DFT results

compound	space group	system	method	result
tetragonal PbTiO3	-	neutral Pb_Ti, +2% biaxial (001) strain, 40-atom supercell, elemental reference states	PBEsol	formation energy 7.52 eV
Cd5SeTe4(010) surface	R3m	slab thickness = 4.6 Å	PBE	average nearest-neighbor distance 2.731 Å; vertical distance between the film's topmost and bottommost nuclei 2.917 Å; shortest interatomic distance 2.604 Å
In2SiGeO7	Imma	-	PBE	volume 10.4 Å³ per atom
NbMo2CN2	P-6m2	neutral C interstitial, 24-atom cell, from the pure elements	PBEsol	formation energy 5.69 eV